interstitial B at the metastable form of the coincidence interface of C54 TiSi2(001) with N-terminated TiN(111), one solute atom per 1.38 nm², matched at 7:19 surface cells, rotated by 4.2°, TiN strained by -3.1% and -3.6%, with a the shortest axis and c the longest
functional: GGA-PBEsol
remark: not checked against measurements; an idealized interface, with no sites tried inside the TiN; the clean interface may be only metastable
E_seg at the most stable site, relative to a bulk TiSi2 interstitial site (negative = bound): -0.94 eV

aqueous equilibrium [Sc(C3H2O4)(H2O)4]⁺ + H2O ⇌ [Sc(C3H2O4)(OH)(H2O)4] + H⁺, ligand, in any protonation state: malonate
functional: ωB97M-V/SMD//B3LYP-D4 with 12 explicit outer waters plus a DLPNO-CCSD(T) correction found without them
remark: the same calculation in ωB97M-V/SMD missed its lab check; the method's mean absolute error on like measurements is 1.9 log units
pK_a at 25 °C: 8.3

hydroxylated α-Al2O3(0001), with 15.3 bridging OH per nm², band of the bend of OH bonded to two Al (the higher in wavenumber of 2 such; one mode per cell) at the reacting site after the step O-H* + RuCp2 → O-Ru(C5H5)* + CpH, 1.4 nm² cell
functional: r2SCAN+rVV10
remark: not checked against measurements; the product may have lower forms; less sure, as it couples to atoms that were held
integrated IR absorption intensity per cell, polarised along the surface normal: 20 km/mol

cassiterite (tin dioxide), silver-on-tin substitution, overall spin moment 0 μB when the defect charge is +1, 1 μB when it is 0
functional: r²SCAN
remark: such values missed their lab check
PL band width W(0 K) for electron capture by the +1 state: 0.45 eV

4H-silicon carbide, pair made of a sulfur-on-carbon substitution and the silicon vacancy, 4H polytype, charge -1, spin 1/2, on the hexagonal site of C and the quasi-cubic site of Si, about C1 symmetry, nucleus: Si with 4 C at 1.84 to 1.91 Å, 1.84 Å from the atom with the most spin
functional: HSE06
remark: the isotropic part lacks core polarization
eigenvalue of A(²⁹Si) closest to zero: 33.2 MHz
²⁹Si hyperfine parameter A2 (principal values ordered by magnitude): 33.7 MHz
²⁹Si A-tensor eigenvalue of greatest magnitude: 35.4 MHz

polar orthorhombic (Pca21) ZrO2 with Zn on 3.12% of the cation sites and compensating vacancies on 1.56% of the O sites, (001) film at -2% biaxial strain, one quasi-random Zr31ZnO63 cell, uniform polarization reversal with the polar and spacer layers swapping roles
functional: r²SCAN
remark: not checked against measurements
energy barrier for polarization reversal: 47.5 meV per formula unit
E_reversed − E_initial (dopants fixed in place): 24.7 meV per formula unit
spontaneous polarisation along c, taken as half the switched charge: 54.9 μC/cm2

chd adsorbed on Mo(110) precovered with 2.3 (EtCp) per nm², 1.75 nm² cell, chd: 1,3-cyclohexadiene
functional: rev-vdW-DF2
remark: this method missed its lab check on clean surfaces
Ead (negative = bound): -1.14 eV

(001)-oriented polar orthorhombic ZrO2 (space group Pca2_1) between short-circuited molybdenum-terminated MoN(0001) electrodes, thickness 8 cation planes, NiAs-structured MoN strained in plane to the ferroelectric, atomically sharp interfaces, monodomain, polarization with respect to the cubic fluorite phase
functional: PBEsol with a finer k-mesh on r2SCAN+rVV10 geometries
remark: the same calculation in r2SCAN+rVV10 missed its lab check; the electrode is strained by up to 7.6%; includes any change in the interface's bonding
electron barrier with polarization pointing away from the electrode minus that with it pointing toward the electrode: -0.87 eV

the gas-phase ligand exchange Ni(acac)2 + SiCl4 → Ni(acac)Cl + SiCl3OC(CH3)(CHC(CH3)(O)), acac: acetylacetonate
functional: ωB97X-D3(BJ)
r_Ni–Cl (new bond in product 1): 2.12 Å
MBO of the newly formed Ni–Cl bond in product 1: 1.01
q_Ni (Hirshfeld, product 1): 0.41 e
length of the newly formed Si–O bond in the second product: 1.72 Å
MBO of the newly formed Si–O bond in product 2: 1.65
Hirshfeld charge on Si in the second product: 0.38 e

gas-phase reaction cyclo[CH2CH2CHCHCHCHCHCH] → cyclo[CCCH2CH2CHCHCHCH] + H2
functional: optB88-vdW//PBE0-D3(BJ)
remark: not checked against measurements
ΔH_298K of reaction: 121.3 kJ mol⁻¹

clean (10-10) surface of GaN, Si atom (bonded to N and 3 C) of intact adsorbed SiMe3(NMe2), at a coverage of 1.01/nm²
functional: r2SCAN on r2SCAN+rVV10 geometries
remark: at best metastable, as a reacted form is lower
Bader charge on Si in the ground state: 2.83 e
q_Bader(Si) with the core hole (hole charge included): 1.99 e
ΔN_Bader of the adsorbate (core-hole state minus ground state, overestimates charge transfer): 0.16

bare monoclinic HfO2(001) substrate, ordered monolayer of the carboxylic acid C7H5F9O2 (R-COOH → RCOO* + H*, R = 1H,1H,2H,2H-perfluorohexyl, H* on a surface anion), 1.9 molecules/nm², 1 per cell
functional: rev-vdW-DF2
remark: this kind of calculation missed its lab check; includes a rearrangement of the surface
monolayer thickness (top atom of the uncoated surface to top atom of the molecules, excluding H): 5.4 Å

baddeleyite (zirconia), carbon at an interstitial site, net magnetization 1 μB (q = -1), 0 μB (q = -2), metastable geometry for q = -2
functional: HISS
remark: one charge is never the lowest (negative U); such values missed their lab check
Eem for electron capture at q = -1 (vertical, if radiative): 0.49 eV
vertical absorption energy for exciting an electron from the defect at charge -2 to the conduction band: 3.02 eV

decomposition of Mo(C6H6)2* to Mo(C6H6)* + C6H6* on t-MoSi2(112) with Si termination and a precoverage of 4.8 H/nm², surface cell area 1.65 nm²
functional: harmonic transition-state theory on RPBE//rev-vdW-DF2
remark: the path may rise further; only an estimate, as no saddle converged; may be too fast, as any rise to the separated fragments isn't counted
200 °C forward rate constant, log10(k/s⁻¹): -10.8
300 °C forward rate constant, log10(k/s⁻¹): -6.8
400 °C forward rate constant, log10(k/s⁻¹): -3.9
log10 γ (reaction probability per gas-phase collision with the surface, no blocking by the layer, 300 °C): -23.3

[Ge(C2H4O2)(OH)(H2O)]+ in aqueous media, distorted trigonal pyramidal, singlet, ligand bound by 1 carboxyl O, protonated at carboxyl O; ligand, in any protonation state: acetate
functional: ωB97M-V/SMD//B3LYP-D4 with no outer waters
Wiberg bond index (WBI) for Ge–O(carboxyl): 0.47
germanium–hydroxo Wiberg bond order (WBO): 0.74
Ge–OH2 Wiberg bond index: 0.44

c-silicon, pair made of a substitutional gallium dopant and cobalt at an interstitial site, charge 0, spin 1, about C3v symmetry, nucleus: Ga with 4 Si at 2.35 to 2.45 Å and 1 Co at 2.43 Å, part of the defect, 2.43 Å from the atom with the most spin
functional: PBEsol on HSE06 geometries
net unpaired spin inside the atomic Voronoi polyhedron: 0.100 electrons

single phosphorus adatom on the clean (001) face of tetragonal W2N isostructural with β-Mo2N
functional: transition-state theory on r2SCAN+rVV10 with rev-vdW-DF2's prefactor
remark: this method missed its lab check on barriers; a lower route may have been missed; the slab's magnetism may be an artefact; the surface is metastable, as it has a lower form
hopping rate per path in the easiest direction at 25 °C: 9.2e-27 s⁻¹
hopping rate per path in the easiest direction at 100 °C: 6.5e-19 s⁻¹
hopping rate per path in the easiest direction at 250 °C: 5.7e-10 s⁻¹
hopping rate per path in the easiest direction at 400 °C: 5.2e-05 s⁻¹

interstitial H near the Si(001)/HfSiO4 interface, HfSiO4 on the top face of Si(001), in the amorphous HfSiO4 0.2 Å from interface 1, 1-fold Si-coordinated at charge +1, 1-fold at charge -1
functional: HSE06
remark: one site in one model
M_tot (spin) for charge state +1: 0.00 μ_B
distance from the H atom to its nearest bonded neighbor, Si, in the +1 charge state: 1.474 Å
q_IAO(H), charge state +1: -0.14 e

α-cristobalite SiO2(101) at a hydroxyl coverage of 4.9 nm⁻² (one OH per silanol Si), reaction O-GaMe2* + MeNH2 → O-GaMe(NHMe)* + CH4 (co-reactant's ligand exchange; following O-H* + GaMe3 → O-GaMe2* + CH4; the grafted Ga is bonded to one O and one OH of the surface), 1.63 nm² supercell
functional: HSE06-D3(BJ)//r2SCAN+rVV10 with a ωB97M-V cluster correction
remark: r2SCAN+rVV10 missed its lab check on barriers
barrier height ΔE‡ referenced to the adsorbed reactant state: 1.49 eV
TS energy relative to isolated reactants: 0.30 eV
backward activation energy from the adsorbed product complex: 0.71 eV

a-Si:H with C_H = 10 at.% (simulation cell: H12Si108), reaction Si-H + H2S → Si-SH + H2 of one molecule with one Si-H bond, one 1.5 Å Si–H bond chosen for a low-energy product, attacked Si bonded to 1 H and 3 Si, leaving H bonded to 1 Si
functional: rev-vdW-DF2 on r2SCAN+rVV10 geometries
remark: not checked against measurements; a learned potential made the glass; other bonds change too; some cells of the glass have a lower form
pre-reaction complex (PRC) formation energy from the free gas molecule and the empty glass host: -0.40 eV

H-phase WTe2 monolayer supported on a polar α-In2Se3-like Ga2S3 monolayer, 1×1 on 1×1 cells, the polar layer strained to fit, the polar layer's dipole away from H-WTe2, which lies on its sixfold side
functional: r2SCAN+rVV10
remark: not checked against measurements
valence band offset (H-WTe2's edge minus the polar layer's): 2.010 eV
valence band edge of H-WTe2 relative to the vacuum below the polar layer: -3.440 eV
conduction band offset (H-WTe2's edge minus the polar layer's): 1.034 eV
conduction band edge of H-WTe2 relative to the vacuum below the polar layer: -2.249 eV

H3PO4-assisted hydrolysis of the Si–O bond in Si(OH)3-OTi(OH)3 (titanium silicate cluster model) in aqueous solution, 3 extra explicit H2O, [etchant] = 1 M, associative pathway
functional: PBE0-D3(BJ)/SMD//B3LYP-D4
remark: this method missed its lab check; the change with temperature is unreliable; the metal has fewer neighbors than in many solids, so may react far more easily than its film; the metal may hold too few waters; forms with a further bridge, which can be much lower, were left out
lg(k/s⁻¹) per bond from Eyring theory at 80 °C and c(etchant) = 1 mol/L: -0.1
lg(k/s⁻¹) per bond from Eyring theory at 160 °C and c(etchant) = 1 mol/L: 1.2

amorphous Ga-Zn oxide (Ga:Zn = 5:1), O atom (bonded to 2 Ga and 2 Zn; to 2 Ga and 1 Zn without the defect; 3.51 Å from the defect) at an O vacancy holding one H (charge +1; as H on metal; the missing O was bonded to 3 Ga; nearest metals Ga at 1.8 Å, Ga at 1.8 Å, Ga at 2.0 Å, Zn at 2.9 Å and Ga at 3.0 Å)
functional: LAK on r2SCAN geometries
remark: such values missed their lab check; a learned potential made the glass
nuclear quadrupole coupling constant C_Q of ¹⁷O: 3.83 MHz

Ti2N (dititanium nitride) (P42/mnm), niobium-on-titanium substitution, chemical potentials bounded by the elemental phases or spontaneous vacancy formation, competing compounds not considered
functional: RPBE on r2SCAN geometries
remark: not checked against measurements
dissolution energy of Nb from bulk Nb (Ti-rich): 0.62 eV
dissolution energy of Nb from bulk Nb (N-rich): -1.15 eV